PBEsol run on α-cobalt (P6_3/mmc), (0001) facet, thickness t = 13.9 Å (remark: doubtful) finished: areal magnetocrystalline anisotropy energy density of the film (easy axis positive) = 0.459 mJ/m²